Computed values

| Formula | Case | Functional | Remark | Result |
|---|---|---|---|---|
| amorphous InGaZnO4 (cooled at 270 K/ps) | metal with a share of the trapped electrons at an O vacancy holding one H (charge -1; with two electrons trapped on metals) | r²SCAN ΔSCF | not checked against measurements; a learned potential made the glass; without the cell's charged background, about 0.2 eV higher per unit of positive charge; most sites may ionize in a larger cell; some sites aren't minima in HSE06; most sites include a lasting rearrangement of the glass; most sites are probably less stable than at charge +1 | core-level In 3d binding-energy shift (relative to its element's mean in the defect-free film, mean over 25 sites where that is In) -0.36 eV; core-level In 3d binding-energy shift (relative to its element's mean in the defect-free film, lowest of 25 sites where that is In) -0.99 eV; core-level In 3d binding-energy shift (relative to its element's mean in the defect-free film, highest of 25 sites where that is In) 0.43 eV; core-level In 3d binding-energy shift (relative to its element's mean in the defect-free film, mean over the 9 sites where it's bonded to 3 O) -0.35 eV; core-level In 3d binding-energy shift (relative to its element's mean in the defect-free film, mean over the 8 sites where it's bonded to 4 O) -0.45 eV; core-level In 3d binding-energy shift (relative to its element's mean in the defect-free film, mean over the 6 sites where it's bonded to 5 O) -0.43 eV |
| bixbyite-In2O3(001)/a-Al2O3 heterostructure | In atom (bonded to 6 O at 2.17 to 2.20 Å; 6.2 Å into the bixbyite In2O3 from the interface) in a stack | r²SCAN ΔSCF on HSE06 geometries | atoms' shifts narrowly missed their lab check; one small model of the interface | core-level In 3d binding-energy shift (relative to the mean line inside the bixbyite In2O3) -0.06 eV |
| amorphous In-Ga-Zn oxide (In:Ga:Zn = 2:3:1) | In atom (neighbours O at 2.10, 2.11, 2.17, 2.18, 2.22 and 2.49 Å; nearest metal Ga at 2.99 Å), defect-free, quenched sample 1 | HSE06 ΔSCF on r²SCAN geometries | not checked against measurements; a learned potential made the glass | core-level In 3d binding-energy shift (relative to its element's mean in the defect-free film) 0.15 eV |
| amorphous mixed oxide of indium, gallium and zinc in the atomic proportions 4:2:3 | In atom (with a share of the trapped electrons; neighbours O at 2.08, 2.19, 2.20 and 2.34 Å; nearest metal In at 2.81 Å; 2.25 Å from the defect) at an O vacancy (charge 0; the missing O was bonded to 4 In; nearest metals In at 2.2 Å, In at 2.2 Å, In at 2.4 Å, In at 2.4 Å and In at 3.1 Å) | r²SCAN ΔSCF | not checked against measurements; a learned potential made the glass | core-level In 3d binding-energy shift (relative to its element's mean in the defect-free film) 0.09 eV |